H⁻ formation from gas-phase LuH by electron attachment with loss of atomic Lu / ωB97M-V//ωB97X-D3(BJ) (remark: not checked against measurements; includes a large, rough spin-orbit shift; an atom's spin-orbit lowering may be too small) / thermochemical reaction threshold ΔE(0 K): 2.38 eV
amorphous AlF3, reaction AlCl* + F* + SiCl4(g) → AlCl2* + SiFCl3(g) at a top Al atom (originally bonded to 5 F), 1.39 nm² cell / ωB97M-V//r²SCAN+rVV10 (remark: not checked against measurements; one site of one small amorphous model) / reaction energy for uptake of the ligand: -0.08 eV
non-crystalline Ga₂O₃, O atom (neighbours Ga at 1.89 Å (which has 4 O), Ga at 1.95 Å (4 O), Ga at 1.99 Å (5 O); H at 1.54 Å; 1.54 Å from the defect) with the most spin in its sphere at interstitial H (charge 0; as H on metal; nearest metals Ga at 1.8 Å, Ga at 1.9 Å, Ga at 2.4 Å, Ga at 2.9 Å and Ga at 3.0 Å) / HSE06 on r²SCAN geometries (remark: a learned potential made the glass; the structure isn't a minimum in HSE06; this form is never the stable one in HSE06) / local s spin magnetization inside the PAW sphere: 0.019 electrons / p-electron spin moment of the atom within its PAW sphere: 0.207 electrons
bare NiAl(110) surface, surface Ni atom (bonded to 6 Al and 3 Ni, and to N of the adsorbate; 0.2 Å below the adsorbate-free surface's top heavy atom; one of 2 alike) beside reacted NF3 (split into N (on Al and Ni) and 3 × F (on Al)), θ = 1.08 nm⁻² / r²SCAN on r²SCAN+rVV10 geometries (remark: other products may be lower) / Bader charge on Ni in the ground state: -1.03 e / final-state Bader charge of Ni, including the core-hole charge: -0.51 e
hydrolysis of the Si–C bond in Si(OH)₃-CH(SiH₃)₂ (a cluster model of SiC or SiCO) by water in aqueous solution, neat H₂O, associative path, 3 added explicit H₂O / r²SCAN-D4/SMD//B3LYP-D4 (remark: this method missed its lab check) / activation free energy at 25 °C (largest rise from the reactants or any earlier minimum): 138.5 kJ/mol / per-bond log10 TST rate (rate in s⁻¹) in water alone at T = 25 °C: -11.5
a vacancy of S beside a vacancy of S in the same plane in free-standing monolayer 1T-PtS2 / dielectric-dependent range-separated hybrid r²SCAN (remark: an unsure charge correction; a charge is only barely stable; such values missed their lab check) / transition level ε(2+/1+) measured from the VBM: 0.01 eV / transition level ε(2+/1+) measured down from the CBM: 3.15 eV / (+2/+1) transition level referenced to vacuum: -7.26 eV
electron-impact cracking of CF₃NF₂ gas to CF₃⁺ + NF₂ + 2e⁻, parent molecule: pentafluoromethylamine / PBE0-D3(BJ)//ωB97X-D3(BJ) / thermochemical reaction threshold ΔE(0 K): 11.54 eV
H_i in a-InGaZnO₄, 168-atom cell, configuration 3, Fermi energy at the conduction band edge, ½H₂ reference / DD-PBE0 (remark: a learned potential made the glass; not checked against measurements) / formation energy of the most favorable site in the +1 charge state: -0.99 eV / formation energy at the most stable site in charge state -1 (hydride only at charge -1): 0.06 eV
dimerized Si₀.₅Ge₀.₅(100)-(2×1) with all dimer atoms singly capped by chlorine, etch step (*Ge)SiCl3 → *GeCl + SiCl2(g) (SiCl2 leaving; once the site has reacted with 2 Cl2), at the Si that starts bonded to Cl at 2.07, Cl at 2.07, Cl at 2.08, Cl at 2.69 and Ge at 2.55 Å, whose 2.07 Å bond breaks, whose 2.55 Å bond breaks, 1.22 nm² cell / RPBE//r²SCAN+rVV10 (remark: r2SCAN+rVV10 missed its lab check on barriers; includes the strain of a crowded layer; one random arrangement of the alloy) / forward barrier height ΔE‡: 0.85 eV
the reaction MoO2* → MoO* + O* on Mo(111) / optB88-vdW//rev-vdW-DF2 (remark: the same calculation in rev-vdW-DF2 missed its lab check) / activation barrier relative to the adsorbed reactant: 1.12 eV
interstitial H in a stack of monoclinic HfO₂(001) sandwiched between TaC(001) electrodes, at interface 1, 1.9 Å away from the last atomic plane of the electrode, 7.5×10¹³ cm⁻² / DFT (PBEsol) (remark: one site in one model; only its sign was checked against measurements) / ΔSBH for electrons (positive = increase in effective work function): 0.12 eV
amorphous In-Ga-Zn oxide (In:Ga:Zn = 2:1:2), H on metal at an O vacancy holding two H (charge 0) / HSE06 on r²SCAN geometries (remark: such values missed their lab check, which had only other elements; a learned potential made the glass; some sites include a lasting rearrangement of the glass) / ²H nuclear quadrupole coupling constant C_Q (mean absolute value, 8 sites): 0.066 MHz / ²H quadrupole coupling e²qQ/h (C_Q), smallest magnitude among 8 sites: 0.028 MHz / highest absolute value of C_Q(²H) across 8 sites: 0.087 MHz / site-to-site variation in the absolute ²H quadrupole coupling constant C_Q (1σ, 8 sites): 0.019 MHz
Co substituting for Si at the coincidence interface of B20 CoSi(001) with Ta-terminated WC-type TaN(0001), antisite occupying an Si site 1.2 Å from the interface plane, one per 1.54 nm², surface cells matched 8:21, rotated by 0°, TaN strained -0.5% and -1.5% / r2SCAN meta-GGA (remark: not checked against measurements; an idealized interface, with no sites tried inside the TaN; the host has moments that may be an artifact; the interface was relaxed in a higher electronic state) / solute segregation energy, referenced to a substitutional site in bulk CoSi (negative values favour segregation): -1.13 eV
amorphous Si3N4 with 4.3 NH2 and 4.3 NH per nm², reaction N-H* + HfCl4 → N-HfCl3* + HCl at a full inhibitor layer of methanesulfonic acid (bound by MeSO3H + NH2* → CH3SO3* + NH3; 3.4 per nm²), less one molecule per cell,, 1.16 nm² cell, gas at 10 Pa / transition-state theory on optB88-vdW//r²SCAN+rVV10 (remark: not checked against measurements; an unconfirmed saddle; its edge-sharing tetrahedra may be unusually reactive; one patch of a glass that a learned potential made; the slab has a lower form; with estimated vibrations) / Arrhenius activation energy Ea with the adsorbed state as initial state, T = 250 °C: 1.23 eV / log10 of the surface reaction rate constant relative to the adsorbed state, k in s⁻¹, T = 250 °C: 1.2 / log kb (base 10, backward reaction, s⁻¹) at 250 °C: 8.3 / log10 γ (γ = reaction probability per collision) at 250 °C: -4.6
wurtzite Al₀.₇₅Sc₀.₂₅N containing 12.5 at.% lanthanum relative to total cations, unstressed, one Al₃₀Sc₁₂La₆N₄₈ SQS, +P to −P along the lowest unconstrained path located, 48 f.u. switched / r²SCAN+rVV10 (remark: not checked against measurements) / energy barrier for polarization reversal: 42.9 meV per formula unit
amorphous Al₂O₃ with 7.2×10¹⁴ OH/cm², Mo(CO)6 adsorbed on a full inhibitor layer of bis(dimethylamino)dimethylsilane (bound by SiMe2(NMe2)2 + H* → SiC4H12N* + C2H7N; 1.8 per nm²), less one molecule per cell,, 10 Pa gas pressure, 1.11 nm² cell / transition-state theory on HSE06-D3(BJ)//r²SCAN+rVV10 (remark: not checked against measurements; one patch of a glass that a learned potential made; the slab has a lower form; with estimated vibrations) / log10(equilibrium coverage) of the molecularly adsorbed species at 250 °C, as a fraction of sites and with reactions neglected: -5.0
gas-phase dissociative ionization e⁻ + GaMe(OtBu) → GaMe + OtBu⁺ (rearranged) + 2 e⁻ / r²SCAN-D4//ωB97X-D3(BJ) (remark: not checked against measurements) / thermochemical reaction threshold ΔE(0 K): 8.40 eV
H/Si(100)-(2×1) (1 ML, one H per dimer atom), C atom (in C3H8N; bonded to 2 H, N and C) of the adsorbed product of the step Si-H* + Hf(NEtMe)4 → Si-NEtMe* + HfH(NEtMe)3, θ = 0.85 nm⁻² / r²SCAN+rVV10 (remark: the product may have lower forms) / C-H bond distance: 1.10 Å / C-N bond distance: 1.46 Å / C-C bond distance: 1.52 Å / height relative to the topmost heavy atom of the surface before adsorption: 1.9 Å
the reaction AlClF* → AlF* + Cl* on Al/Co-terminated CoAl(110) / harmonic transition-state theory on r²SCAN+rVV10//rev-vdW-DF2 (remark: the same calculation in rev-vdW-DF2 missed its lab check on barriers; the slab's lower magnetic state isn't used) / log10 k_fwd (s⁻¹) at 200 °C: 10.4 / log10 k_fwd (s⁻¹) at 300 °C: 10.8 / log10 k_fwd (s⁻¹) at 400 °C: 11.0 / log10 kb (s⁻¹ per site, unit coverages) at 300 °C: 8.1
alpha-quartz silica, Al substitutional on Si next to a Ge substitutional on Si, charge 0, spin 1/2, about C1 symmetry, nucleus: Ge with 4 O at 1.71 to 1.80 Å, part of the defect, 1.8 Å from the atom with the most spin / r²SCAN on HSE06 geometries (remark: HSE06, which gave the structure, may spread the hole too far) / ⁷³Ge NQCC (eQV_zz/h): -24.4 MHz / net spin within the atom's Voronoi cell: -0.009 electrons
amorphous In-Zn oxide (In:Zn = 5:1), O atom (of a hydroxyl; neighbours Zn at 2.03 Å (which has 5 O), In at 2.18 Å (6 O), In at 2.36 Å (6 O); H at 1.000 Å; 1.0 Å from the defect) at interstitial H (charge -1; as a hydroxyl; nearest metals Zn at 2.5 Å, In at 2.6 Å, In at 2.8 Å, In at 2.9 Å and In at 2.9 Å) / r2SCAN meta-GGA (remark: not checked against measurements; a learned potential made the glass; it may ionize in a larger cell; metals trap two of the electrons, and in HSE06 such forms are almost never as stable as charge +1; includes a lasting rearrangement of the glass; without the cell's charged background, about 0.2 eV higher per unit of positive charge; with the core hole its sign may differ) / O 1s BE shift (initial state only) vs. mean O BE of the defect-free film: 0.24 eV / change in the atom's initial-state O 1s binding energy on introducing the defect: 0.36 eV
anatase (titanium dioxide), Fe substitutional on Ti, charge -2, spin 2, about D2d symmetry, nucleus: Ti with 6 O at 1.87 to 2.02 Å, 3.02 Å from the atom with the most spin, mean of 4 alike / DD-PBE0 on HSE06 geometries / net spin within the atom's Voronoi cell: -0.004 electrons
gas-phase dissociative ionization e⁻ + TaF4(SMe) → TaF4 + SMe⁺ + 2 e⁻ / B2GP-PLYP-D3(BJ)//ωB97X-D3(BJ) (remark: not checked against measurements) / thermochemical reaction threshold ΔE(0 K): 12.49 eV
wurtzite beryllium oxide [P6₃mc], P substitutional on Be, charge state +3 / r2SCAN meta-GGA / smallest eigenvalue of the on-site force-constant matrix of P: 59.9 eV/Å² / P self-force constant in the principal direction of intermediate stiffness: 64.7 eV/Å² / largest eigenvalue of the on-site force-constant matrix of P: 64.7 eV/Å²
free-standing 2H-WSe₂ monolayer containing W_Se next to V_Se in the opposite Se sublayer / rev-vdW-DF2 (remark: such values missed their lab check) / transition level ε(2+/1+) measured from the VBM: -0.61 eV / transition level ε(2+/1+) measured down from the CBM: 2.21 eV / (+2/+1) transition level referenced to vacuum: -5.92 eV / transition level ε(1+/0) measured from the VBM: 0.15 eV / donor ionization energy (1+/0): 1.45 eV / (+1/0) transition level referenced to vacuum: -5.16 eV
niobium (Nb) [Im3̄m], free-standing (110) slab, 0.7 nm thick,, number of atomic layers N = 3 / r2SCAN meta-GGA / Fermi-level DOS per atom: 1.18 states/(eV atom)
gaseous CHF2CHF2, name: 1,1,2,2-tetrafluoroethane / ωB97M-V//ωB97X-D3(BJ) (remark: not checked against measurements; the ion is at best metastable) / adiabatic EA (anion relaxes to weakly associated fragments): -0.51 eV / vertical detachment energy (VDE) of the anion as a loosely bound fragment complex: 4.33 eV
MeOH adsorbed on a free monolayer of h-BN, molecular adsorption, coverage 0.74 nm⁻² / HSE06-D3//r²SCAN+rVV10 (remark: not checked against measurements) / adsorption energy (negative if bound): -0.21 eV
gas-phase formation of Sc(NH₂NH)Cl₂ and HCl from ScCl₃ and N₂H₄ by protonolysis / ωB97X-D3(BJ) / ΔS of reaction at 1 bar and 298 K: -9.0 J/(mol K) / ΔZPVE from reactants to products: -13.0 kJ/mol
lanthanum ditelluride (LaTe₂) [Pma2], r2SCAN-optimized geometry with lattice parameters b < a < c / LAK (remark: without dispersion, so weakly bound layers or chains may lie too far apart; its Fermi surface is small, so slight doping could change this greatly) / ballistic conductance per unit area across the (111) plane: 0.0112 ×10¹⁵ S/m²
SiH₂Cl₂* → SiHCl₂* + H* on Si-precovered Ni/Si-terminated NiSi(111) (2.6 Si/nm²), simulation cell of 1.16 nm² in the surface plane / harmonic transition-state theory on optB88-vdW//rev-vdW-DF2 (remark: the same calculation in rev-vdW-DF2 missed its lab check on clean surfaces' barriers) / log10 k_fwd (s⁻¹) at 200 °C: 7.6 / log10 k_fwd (s⁻¹) at 300 °C: 8.3 / log10 k_fwd (s⁻¹) at 400 °C: 8.8 / log10 kb (s⁻¹ per site, unit coverages) at 300 °C: 3.2 / log10 of the fraction of gas-phase collisions with the surface that lead to reaction at 300 °C: -3.4
cluster of 3 Au atoms on TiN(111) where the next N layer is replaced in full by O, lowest-energy 3D or upright configuration / r²SCAN+rVV10 (remark: an idealized termination) / closest Au···Au contact within the cluster: 2.54 Å / d_min to surface O: 2.16 Å / net Bader charge of the cluster: 0.61 e / net spin magnetisation of the cluster by Hirshfeld partitioning: 0.0 μB / adhesion energy from a single-point free-cluster reference at the supported geometry (positive if bound): 2.28 eV